DFT results

Crystal  Space group  System  Theory  Work function [eV]
AuSi  Cmcm  (100) surface  r²SCAN  4.61
AlHf4N3  P63/mmc  (10-12) surface  r²SCAN  3.26